1. Cu2O(100) with 5.6 bridging OH per nm² (a model of copper's native oxide), carrying the product of O-H* + RuO4 → O-RuO3(OH)*, reaction RuO3(OH)* + H2 → RuHO2(OH)2*, 1.43 nm² slab cell, gas phase at 10 Pa: transition-state theory on optB88-vdW//r²SCAN+rVV10 (remark: not checked against measurements; a spin crossing wasn't calculated; its electronic state is in doubt; the precursor's own reaction is doubtful; with estimated vibrations) log10 of the rate constant of the reaction from the adsorbed state in s⁻¹ (250 °C) -1.6
2. Si36N22C28H54 model of a-SiCN:H at 39 at% H, reaction Si-C + CH3OH → Si-OCH3 + H-C of one molecule with one Si-C bond, one bond chosen for a low TS, 1.92 Å long, coordination 2 N + 2 C at the attacked Si and 1 H + 3 Si at the leaving C, angles to the bond at that C 93°, 102°, 146°: PBE0-D3(BJ) on r²SCAN+rVV10 geometries (remark: not checked against measurements; the glass is a bond-switching model) energy of the molecule beside the bond before it reacts (relative to the free gas and the empty glass) -0.57 eV
3. Sc–Sb pair (neutral atoms, isolated), energies in the center-of-mass system, collision at zero impact parameter, lowest state found: scalar-relativistic CCSD(T) (remark: not checked against measurements) distance of closest approach (at 1000 eV) 0.608 Å, distance of closest approach (at 3000 eV) 0.418 Å
4. zircon-type ZrSiO4, Br on the O site (BrO), growth conditions chosen to minimise the dopant's formation energy, chemical potentials of -1.41 eV (Br) and -4.53 eV (O) referenced to the elements: r²SCAN with HSE06 band edges (remark: not converged with the cell's size; not checked against measurements) formation energy with Fermi level at valence band top (charge +1) 0.19 eV, formation energy with Fermi level at valence band top (charge 0) 5.23 eV, formation energy with Fermi level at valence band top (charge -1) 9.91 eV, formation energy with Fermi level in mid gap 3.41 eV
5. hydroxylated α-Al2O3(0001) (15.3 bridging OH/nm²), band of the bend of CH bonded to two C (mixed with the C-C stretch of CH bonded to two C; the highest in wavenumber of 7 such; one mode per cell) at the reacting site after the step O-H* + Hf(MeCp)2Me(OMe) → O-Hf(MeCp)2(OMe)* + CH4, 1.4 nm² supercell: GGA-PBEsol (remark: not checked against measurements; the product may have lower forms) infrared intensity (per cell, field normal to the surface) 5.2 km/mol
6. Hf [P6_3/mmc], slip by 1/3[-12-10] on (10-11): r²SCAN (remark: not checked against measurements; this method probably overstates the magnetism) unstable stacking fault energy (also relaxed sideways) 900 mJ/m², fraction of the slip at the energy's maximum (also relaxed sideways) 0.5
7. dissociative electron attachment to gas-phase SOBr2 yielding Br⁻ and SOBr: PBE0-D3(BJ)//ωB97X-D3(BJ) (remark: not checked against measurements) thermochemical threshold energy at 0 K -1.61 eV
8. amorphous indium-zinc oxide (1:2 In:Zn), nearest metal to an H on metal at interstitial H (charge -1): HSE06 ΔSCF on r²SCAN geometries (remark: not checked against measurements; a learned potential made the glass; without the cell's charged background, about 0.2 eV higher per unit of positive charge; some sites may ionize in a larger cell; some sites aren't minima in HSE06; some sites include a lasting rearrangement of the glass; most sites probably have a lower form) core-level Zn 2p binding-energy shift (relative to its element's mean in the defect-free film, mean over 7 sites where that is Zn) 0.04 eV, core-level Zn 2p binding-energy shift (relative to its element's mean in the defect-free film, lowest of 7 sites where that is Zn) -0.44 eV, core-level Zn 2p binding-energy shift (relative to its element's mean in the defect-free film, highest of 7 sites where that is Zn) 0.26 eV